{"formula": "(10-10) PtSb2 surface", "sg": "No. 164", "case": "3.5-Å-thick slab", "experiment": "bulk PtSb2 (pyrite, Pa-3): band gap 0.1 eV (indirect, optical absorption)", "xc": "r2SCAN meta-GGA", "calculated electronic band gap [eV]": 0.0}
{"formula": "(110) Ni2RuSi6 surface", "sg": "No. 71", "case": "9.5-Å-thick slab", "xc": "RPBE", "remark": "doubtful: it includes the strain energy of another functional's geometry", "surface formation energy [J/m²]": 1.1}
{"formula": "(010) N2Na3O6P surface", "sg": "No. 44", "case": "10.5-Å-thick slab", "xc": "r2SCAN meta-GGA", "ionization potential (IP) [eV]": 5.6}
{"formula": "ordered KTa0.5Nb0.5O3", "sg": "No. 123", "case": "neutral hydrogen interstitial, 40-atom supercell", "xc": "HSE06 hybrid DFT", "remark": "doubtful", "net spin magnetisation per cell [Bohr magnetons]": 0.500, "largest atomic spin magnetic moment [Bohr magnetons]": 0.150}
{"formula": "pyrite-type ZnSe2", "sg": "Pa-3", "case": "(110) surface, 4.4 Å film", "xc": "PBE0@PBE", "ionization potential (IP) [eV]": 6.3}
{"formula": "Al2GaLi3O6", "sg": "No. 12", "xc": "revPBE", "calculated smallest direct gap [eV]": 5.474}
{"formula": "ordered NiGe0.5Si0.5", "sg": "No. 25", "xc": "PW91", "electronic density of states near the Fermi level (within about 0.4 eV) [states/eV per atom]": 0.471}
{"formula": "(11-20) MgSSeSn surface", "sg": "No. 160", "case": "5.9-Å-thick slab", "xc": "PET-OMAD-S (machine-learned potential)", "surface formation energy [J/m²]": 0.5}